RPBE + transition-state theory with r²SCAN vibrations run on cubic Mo (space group Im-3m, no. 229), Mo vacancy pair (remark: the same calculation in r2SCAN missed its lab check on diffusion in compounds, but not in pure metals) finished: log10 Dd (Dd in cm²/s, diffusivity of the defect itself, T = 300 °C) = -12.6
RPBE + transition-state theory with r²SCAN vibrations run on Al6Re (space group Cmcm), interstitial Al (remark: the same calculation in r2SCAN missed its lab check on diffusion in compounds) finished: lg D of the migrating defect in the [100] direction (a axis), D in cm² s⁻¹, 300 °C = -7.0